* LiBeB (P21/m): r²SCAN E_f -0.1 eV atom⁻¹
* Ca3B2N4 (R-3): r²SCAN E_f -1.3 eV atom⁻¹; vs measured: Ca3B2N4 (phase not stated): formation enthalpy -1062.1 kJ/mol (298 K, oxide melt solution calorimetry)